Calculated properties

According to optB86b-vdW, AgTe (space group No. 12) has a ρ of 6.88 g/cm3, a signed distance to the hull of all other phases (positive above) of 95 meV/atom and a DOS at the Fermi level of 0.26 per eV per atom. In the lab, AgTe (empressite, Pnma) shows a density of 7.61 g/cm³.
According to phonons alone in r2SCAN, at 300 K, ScAlGe (space group Cmcm) has a r2SCAN electron mean free path at 300 K, including any spin-orbit correction of 11.1 nm and a phonon-limited electrical resistivity at 300 K of 20.63 μΩ·cm.